## Co in Fm-3m
DFT-PBEsol results
remark: doubtful
compression modulus: 253 GPa
observed: bulk modulus 187 GPa (fcc)

## In in Fm-3m
DFT-PBE results
compression modulus: 35 GPa
observed: In (I4/mmm): bulk modulus 41.1 GPa (300 K)